Simulation summary

| compound | system | theory | remark | solution energy (from the free gas, negative if bound) [eV] |
|---|---|---|---|---|
| glassy SiO2 of low density | one HF molecule, at one cell's lowest site, centred 2.63 Å from the nearest atom of the undisturbed glass, closest contact H to O 1.71 Å | rev-vdW-DF2 on r2SCAN+rVV10 geometries | not checked against measurements; the glass is a bond-switching model | -0.42 |